Simulation summary

* ordered AlP0.2Sb0.8 (R3m), (11-20) slab, 8.5 Å thin film: HSE06 electron affinity χ 4.02 eV
* PdCuSn2 (P-3m1), neutral antisite Sn on the Cu sublattice, cell size N_atoms = 36: HSE06 D(E) averaged from about 0.4 eV below to about 0.4 eV above EF 0.289 states/eV per atom
* Ti2NbMoC4 (R-3m), (11-20) surface, 7.7 Å film: HSE06 calculated Eg 0.00 eV
* HoNiGe2 (Cmcm): TASK net magnetic moment μ 0.92 μB per atom
* Pb3SSe2 (P-3m1), (11-20) slab, 6.4 Å thin film: PBEsol (remark: doubtful) work function φ 4.33 eV
* ordered W0.5Mo0.5Al5 (P312), neutral Al-site vacancy (site 1 of 5), cell size N_atoms = 36: r2SCAN (remark: doubtful: the average over energy may be far from the value at the Fermi level itself, and can even change the other way) D(E) averaged from about 0.4 eV below to about 0.4 eV above EF 0.296 states/eV per atom
* InYZn (P-62m): OFR2 D(E) averaged from about 0.4 eV below to about 0.4 eV above EF 0.429 states/eV per atom
* Na6P2SbSe7 (R3m), well-separated dopants: HSE06 (remark: doubtful: it includes the strain energy of another functional's geometry) energy of the pair relative to the two isolated defects -0.200 eV
* Pd6ZnBi (P4/mmm), Mg at the Bi position, 1/4 substitution: PBEsol substitutional energy -0.56 eV
* WCr (P4/nmm), (001) slab, 6.0 Å thin film: HSE12s work function φ 4.55 eV
* Ca2Ru3CoB4 (P-4m2), Cu at the Ru position (site 3 of 3), 1/12 substitution: HSE06 (remark: doubtful: it includes the strain energy of another functional's geometry) substitutional energy 0.96 eV
* YCu2AlGa (Fmm2): PET-OMAD-S (machine-learned potential) atomic volume 16.8 Å³/atom